Simulation summary

SiH(NMe2)3 adsorbed on bare Si(100), with buckled dimers (p(2×2)), coverage 0.85 per nm², reacted: split into SiC4H13N2 (on Si) and C2H6N (on Si), 1 Si-N bond opened / r²SCAN+rVV10 (remark: this method missed its lab check; other products may be lower) / reactive chemisorption energy, gas-phase reference (negative = exothermic) -3.26 eV
amorphous HfO2 with 6.7 OH/nm², reaction O-H* + HfCp2Me2 → O-Hf(C5H5)2Me* + CH4 (HfCp2Me2 = bis(cyclopentadienyl)dimethylhafnium) at a full inhibitor layer of acetylacetone (enol) (bound by Hacac + OH* → C5H7O2* + H2O; 3.3 per nm²), less one molecule per cell,, 1.19 nm² cell / ωB97M-V//r²SCAN+rVV10 (remark: not checked against measurements; a higher saddle may lie on the way; a spectator ligand has slipped on or left its metal; an unconfirmed saddle; one patch of a glass that a learned potential made) / saddle-point energy relative to the isolated reactants 1.87 eV / transition-state energy relative to the adsorbed state 2.59 eV / inhibitor-induced shift in transition-state energy (inhibited minus uninhibited surface, each at its best site) 2.20 eV